Computed values

monoclinic Nb2NiTaW4 (C2/m, no. 12) ((001) biaxial strain, ε = -1%) was studied in PET-OMAD-S (machine-learned potential), where its volume equals 16 Å3/atom. orthorhombic Co5NbNiTi (Pmm2, no. 25) was studied in MS1 (remark: doubtful), where its net spin moment equals 0.5 Bohr magnetons per atom. Within HSE, monoclinic AuV (P21/m, no. 11) (remark: doubtful) is found to have a near-Fermi-level density of states (DOS, window half-width ≈ 0.2 eV) of 0.511 states/eV per atom and a mean Fermi speed of 5.860 10⁵ m/s. Within M06-SX, triclinic N2SSeTeY4 (P-1, no. 2) (P-1 chemical order, 80% hetero-pairs) is found to have a calculated bandgap of 2.4 eV.